* SrTi$_{2}$C$_{2}$ (space group I4/mmm, No. 139): DFT (PBEsol) elastic tensor component C$_{33}$ 136.5 GPa, elastic tensor component C$_{44}$ 2.02 GPa, Voigt-Reuss-Hill Poisson ratio ν$_{VRH}$ 0.358
* IrRu3 (space group P63/mmc): DFT (PBEsol) elastic tensor component C$_{33}$ 744.4 GPa, elastic tensor component C$_{44}$ 187.3 GPa, highest Gamma-point phonon wavenumber of the calculated cell 258.1 cm⁻¹, ΔH$_{mix}$ from the P63/mmc end members Ru and Ir -77.53 meV atom⁻¹, Voigt-Reuss-Hill Poisson ratio ν$_{VRH}$ 0.253, longitudinal sound velocity v$_{l}$ (polycrystalline) 6.532 km s⁻¹
* Li2LaAlO4 (space group I-42m): DFT-LDA elastic tensor component C$_{33}$ 168.6 GPa, elastic tensor component C$_{44}$ 53.00 GPa, Voigt-Reuss-Hill Poisson ratio ν$_{VRH}$ 0.309, longitudinal sound velocity v$_{l}$ (polycrystalline) 6.747 km s⁻¹, transverse sound velocity v$_{t}$ of the polycrystalline aggregate 3.549 km s⁻¹, Debye temperature (elastic) 534.9 K
* Zr$_{2}$CuAs$_{4}$ (space group P$\bar{4}$m2, No. 115): DFT (PBEsol) elastic tensor component C$_{33}$ 139.7 GPa, elastic tensor component C$_{44}$ 69.59 GPa, Voigt-Reuss-Hill Poisson ratio ν$_{VRH}$ 0.297, longitudinal sound velocity v$_{l}$ (polycrystalline) 5.218 km s⁻¹, transverse sound velocity v$_{t}$ of the polycrystalline aggregate 2.806 km s⁻¹, Debye temperature (elastic) 356.1 K
* ordered HfIn$_{0.5}$Ga$_{0.5}$ (space group P4/mmm, No. 123): DFT (PBEsol) elastic tensor component C$_{33}$ 182.6 GPa, elastic tensor component C$_{44}$ 80.54 GPa, Voigt-Reuss-Hill Poisson ratio ν$_{VRH}$ 0.288, longitudinal sound velocity v$_{l}$ (polycrystalline) 4.031 km s⁻¹, transverse sound velocity v$_{t}$ of the polycrystalline aggregate 2.201 km s⁻¹, Debye temperature (elastic) 272.8 K
* KSnBr$_{3}$ (space group R3c, No. 161): hybrid DFT (HSE06) elastic tensor component C$_{33}$ 4.95 GPa, elastic tensor component C$_{44}$ 3.16 GPa, highest Gamma-point phonon wavenumber of the calculated cell 178.9 cm⁻¹, Voigt-Reuss-Hill Poisson ratio ν$_{VRH}$ 0.249, longitudinal sound velocity v$_{l}$ (polycrystalline) 1.554 km s⁻¹, transverse sound velocity v$_{t}$ of the polycrystalline aggregate 0.898 km s⁻¹
* NbRu$_{2}$Mo$_{5}$ (space group I4/mmm, No. 139): DFT (PBEsol) elastic tensor component C$_{33}$ 357.7 GPa, elastic tensor component C$_{44}$ 101.9 GPa, Voigt-Reuss-Hill Poisson ratio ν$_{VRH}$ 0.354, longitudinal sound velocity v$_{l}$ (polycrystalline) 6.090 km s⁻¹, transverse sound velocity v$_{t}$ of the polycrystalline aggregate 2.895 km s⁻¹, Debye temperature (elastic) 392.1 K
* Sc$_{4}$In$_{2}$CN (space group P$\bar{3}$m1, No. 164): DFT (PBEsol) elastic tensor component C$_{33}$ 196.6 GPa, elastic tensor component C$_{44}$ 55.76 GPa, Voigt-Reuss-Hill Poisson ratio ν$_{VRH}$ 0.231, longitudinal sound velocity v$_{l}$ (polycrystalline) 5.976 km s⁻¹, transverse sound velocity v$_{t}$ of the polycrystalline aggregate 3.534 km s⁻¹, Debye temperature (elastic) 450.2 K
* PdNiSi$_{4}$ (space group R$\bar{3}$m, No. 166): DFT (PBEsol) elastic tensor component C$_{33}$ 202.3 GPa, elastic tensor component C$_{44}$ 25.99 GPa, unscreened plasma energy averaged over polarisation directions 5.531 eV, unscreened plasma energy in the basal plane 5.622 eV, Drude ħω_p (c-axis component) 5.343 eV, mean ρ$_{0}$ × λ over crystal directions 12.16 10⁻¹⁶ Ω m²
* TaReS$_{3}$Te (space group P3m1, No. 156): rVV10 elastic tensor component C$_{33}$ 69.75 GPa, elastic tensor component C$_{44}$ 12.26 GPa, Voigt-Reuss-Hill Poisson ratio ν$_{VRH}$ 0.284
* RhCu$_{7}$ (space group P4/mmm, No. 123): DFT (PBEsol) elastic tensor component C$_{33}$ 215.9 GPa, elastic tensor component C$_{44}$ 91.64 GPa, Voigt-Reuss-Hill Poisson ratio ν$_{VRH}$ 0.359, longitudinal sound velocity v$_{l}$ (polycrystalline) 5.128 km s⁻¹, transverse sound velocity v$_{t}$ of the polycrystalline aggregate 2.408 km s⁻¹, Debye temperature (elastic) 355.9 K
* InBPAs (space group P3m1, No. 156): DFT (PBEsol) elastic tensor component C$_{33}$ 234.8 GPa, elastic tensor component C$_{44}$ 38.86 GPa, Voigt-Reuss-Hill Poisson ratio ν$_{VRH}$ 0.266, Vickers hardness H$_{V}$ from an empirical formula 6.944 GPa, longitudinal sound velocity v$_{l}$ (polycrystalline) 5.350 km s⁻¹, transverse sound velocity v$_{t}$ of the polycrystalline aggregate 3.021 km s⁻¹
* KNaSnF$_{6}$ (space group P312, No. 149): DFT (PBEsol) elastic tensor component C$_{33}$ 22.54 GPa, elastic tensor component C$_{44}$ 11.84 GPa, Voigt-Reuss-Hill Poisson ratio ν$_{VRH}$ 0.295, longitudinal sound velocity v$_{l}$ (polycrystalline) 3.389 km s⁻¹, transverse sound velocity v$_{t}$ of the polycrystalline aggregate 1.829 km s⁻¹, Debye temperature (elastic) 233.8 K
* Ta2PtAl3 (space group R-3m): DFT (PBEsol) elastic tensor component C$_{33}$ 399.0 GPa, elastic tensor component C$_{44}$ 123.7 GPa, Voigt-Reuss-Hill Poisson ratio ν$_{VRH}$ 0.237, longitudinal sound velocity v$_{l}$ (polycrystalline) 5.547 km s⁻¹, transverse sound velocity v$_{t}$ of the polycrystalline aggregate 3.258 km s⁻¹, Debye temperature (elastic) 433.1 K
* Sc$_{2}$AlN$_{3}$ (space group P$\bar{3}$m1, No. 164): rev-vdW-DF2 elastic tensor component C$_{33}$ 476.0 GPa, elastic tensor component C$_{44}$ 141.4 GPa, Voigt-Reuss-Hill Poisson ratio ν$_{VRH}$ 0.214, longitudinal sound velocity v$_{l}$ (polycrystalline) 9.930 km s⁻¹, transverse sound velocity v$_{t}$ of the polycrystalline aggregate 5.991 km s⁻¹, Debye temperature (elastic) 903.9 K
* Ni$_{3}$Ga$_{2}$Zn (space group P$\bar{3}$m1, No. 164): DFT (PBEsol) elastic tensor component C$_{33}$ 315.8 GPa, elastic tensor component C$_{44}$ 41.64 GPa, unscreened plasma energy averaged over polarisation directions 6.927 eV, unscreened plasma energy in the basal plane 6.968 eV, Drude ħω_p (c-axis component) 6.844 eV, mean ρ$_{0}$ × λ over crystal directions 6.978 10⁻¹⁶ Ω m²
* BaYB$_{2}$O$_{6}$ (space group R$\bar{3}$, No. 148): DFT (PBEsol) elastic tensor component C$_{33}$ 76.26 GPa, elastic tensor component C$_{44}$ 24.63 GPa, Voigt-Reuss-Hill Poisson ratio ν$_{VRH}$ 0.346, longitudinal sound velocity v$_{l}$ (polycrystalline) 5.307 km s⁻¹, transverse sound velocity v$_{t}$ of the polycrystalline aggregate 2.575 km s⁻¹, Debye temperature (elastic) 356.6 K
* Ti$_{5}$VAl$_{2}$C$_{4}$ (space group P$\bar{3}$m1, No. 164): DFT (PBEsol) elastic tensor component C$_{33}$ 311.4 GPa, elastic tensor component C$_{44}$ 134.8 GPa, Voigt-Reuss-Hill Poisson ratio ν$_{VRH}$ 0.185, longitudinal sound velocity v$_{l}$ (polycrystalline) 8.918 km s⁻¹, transverse sound velocity v$_{t}$ of the polycrystalline aggregate 5.544 km s⁻¹, Debye temperature (elastic) 791.5 K
* RbTlHfF$_{6}$ (space group P312, No. 149): DFT (PBEsol) elastic tensor component C$_{33}$ 13.08 GPa, elastic tensor component C$_{44}$ 6.95 GPa, Voigt-Reuss-Hill Poisson ratio ν$_{VRH}$ 0.329, longitudinal sound velocity v$_{l}$ (polycrystalline) 2.243 km s⁻¹, transverse sound velocity v$_{t}$ of the polycrystalline aggregate 1.132 km s⁻¹, Debye temperature (elastic) 135.5 K
* TiWInC (space group P6$_{3}$mc, No. 186): DFT (PBEsol) elastic tensor component C$_{33}$ 300.4 GPa, elastic tensor component C$_{44}$ 114.7 GPa, Voigt-Reuss-Hill Poisson ratio ν$_{VRH}$ 0.236, longitudinal sound velocity v$_{l}$ (polycrystalline) 5.609 km s⁻¹, transverse sound velocity v$_{t}$ of the polycrystalline aggregate 3.295 km s⁻¹, Debye temperature (elastic) 447.8 K
* LaYNi4In2 (space group P-6m2): hybrid DFT (HSE06) elastic tensor component C$_{33}$ 103.2 GPa, elastic tensor component C$_{44}$ 28.93 GPa, Voigt-Reuss-Hill Poisson ratio ν$_{VRH}$ 0.326, longitudinal sound velocity v$_{l}$ (polycrystalline) 4.039 km s⁻¹, transverse sound velocity v$_{t}$ of the polycrystalline aggregate 2.052 km s⁻¹, Debye temperature (elastic) 257.6 K
* BiSO (space group I4/mmm, No. 139): DFT (PBEsol) elastic tensor component C$_{33}$ 115.7 GPa, elastic tensor component C$_{44}$ 2.05 GPa
* Rb$_{4}$Na$_{2}$AsP (space group P$\bar{6}$m2, No. 187): DFT (PBEsol) elastic tensor component C$_{33}$ 19.47 GPa, elastic tensor component C$_{44}$ 9.73 GPa, Voigt-Reuss-Hill Poisson ratio ν$_{VRH}$ 0.251, longitudinal sound velocity v$_{l}$ (polycrystalline) 3.011 km s⁻¹, transverse sound velocity v$_{t}$ of the polycrystalline aggregate 1.737 km s⁻¹, Debye temperature (elastic) 177.2 K
* ordered Cd$_{0.5}$Hg$_{0.5}$S (space group I$\bar{4}$2d, No. 122): DFT (PBEsol) elastic tensor component C$_{33}$ 73.34 GPa, elastic tensor component C$_{44}$ 25.24 GPa, Voigt-Reuss-Hill Poisson ratio ν$_{VRH}$ 0.374, longitudinal sound velocity v$_{l}$ (polycrystalline) 3.657 km s⁻¹, transverse sound velocity v$_{t}$ of the polycrystalline aggregate 1.638 km s⁻¹, Debye temperature (elastic) 187.8 K